SrSn(010)/WSe₂(0001) junction by r2SCAN+rVV10 => shortest interatomic distance across the interface 3.15 Å, dipole potential step across the interface -2.09 eV
NbC(100)/Li₃N(112̄0) junction by r2SCAN+rVV10 => shortest interatomic distance across the interface 1.98 Å, dipole potential step across the interface 1.22 eV
TiO₂(101) [P4₂/mnm]/Ir(111) junction by r2SCAN+rVV10 (remark: an idealized interface; this method failed its lab check) => inverse interfacial capacitance density at fixed ionic positions -1.0 m²/F, clamped-ion EOT penalty -0.3 Å
CaZr0.75Sn0.25O3/BaTiO3 on BaTiO3(001) by a dielectric-dependent hybrid with spin–orbit coupling (remark: this method failed a lab check: barrier for electrons) => electron barrier from the first layer into the second layer -2.405 eV